Calculated properties

Crystal & Space group & Case & experimental value & Theory & Computed E$_g$ (direct) [eV] \\
\hline
2H-SnS$_2$ & P$\bar{3}$m1, #164 & -2.4% (0001) biaxial strain, out-of-plane dimension fixed & unstrained SnS2 (CdI2 type (C6), P-3m1): smallest direct gap 2.88 eV (direct transition, optical absorption) & HSE06@PBE & 2.733 \\
InNbO2Te2 & P21 & +1% uniaxial strain along [001] & - & HSE06@PBE & 1.093 \\